First-principles data

crystal, space group, case, functional, "defect's acceptor level, above the valence-band top [eV]", "defect's deepest level, from the nearer band edge [eV]", peak energy of the acceptor's emission [eV], defect's classical barrier to capture [eV]
AlGa₂ZnLi₃S₇, "P1, #1", phosphorus dopant on a sulfur site (P_S), "r2SCAN+rVV10, against HSE06's band edges", 1.06, 1.06, 2.36, 2.84